InMnVF₆ (P312, No. 149), -2.4% uniaxial strain parallel to [112̄0] | PBEsol+DMFT | calculated electronic band gap 0.0 eV
Mg₂HfPb (P4/mmm, No. 123), strained +2.25% in shear between [100] and [001] | HISS | calculated electronic band gap 0.0 eV
Sn₃P₄ (P4̄3m, No. 215) | DFT (PBEsol) | calculated electronic band gap 0.6 eV
Y₂Sc₂InN₅ (C2/m, No. 12) | DFT (r2SCAN) | calculated electronic band gap 1.3 eV